Computed values

[r2SCAN] tetragonal Y2NiRh4P3 (P-4m2): Ni magnetic moment = 0.51 Bohr magnetons
[r2SCAN] tetragonal Ti8CoAg3 (P4/mmm): Co magnetic moment = 1.19 Bohr magnetons
[r2SCAN+U] triclinic KCu2UBr8 (P-1): Cu magnetic moment = -0.28 Bohr magnetons, U magnetic moment = 1.94 Bohr magnetons
[r2SCAN] monoclinic K3NpF6 (P21/c): Np magnetic moment = 3.42 Bohr magnetons
[r2SCAN+U] Sr2MnCrO6 (P4/mmm): Mn magnetic moment = 2.47 Bohr magnetons, Cr magnetic moment = -1.76 Bohr magnetons
[r2SCAN+U+rVV10] triclinic BaAgCu2Cl6 (P-1): Ag magnetic moment = 0.18 Bohr magnetons, Cu magnetic moment = 0.22 Bohr magnetons
[r2SCAN+rVV10] monoclinic Rb3TlNp2Te6 (C2/m): Tl magnetic moment = -0.06 Bohr magnetons, Np magnetic moment = 3.53 Bohr magnetons
[r2SCAN] orthorhombic Ti4VN (Cmc21): V magnetic moment = 1.78 Bohr magnetons
[r2SCAN] tetragonal CoNi2InC (P4/mmm): Co magnetic moment = 1.19 Bohr magnetons, Ni magnetic moment = 0.10 Bohr magnetons, C magnetic moment = 0.03 Bohr magnetons
[r2SCAN+U] Na2CeScCl8 (P2/m): Ce magnetic moment = 0.99 Bohr magnetons
[r2SCAN] LaCo2GeP (I4mm): Co magnetic moment = 0.91 Bohr magnetons
[r2SCAN] monoclinic NiRh6Pd (C2/m): Ni magnetic moment = 1.00 Bohr magnetons, Pd magnetic moment = 0.21 Bohr magnetons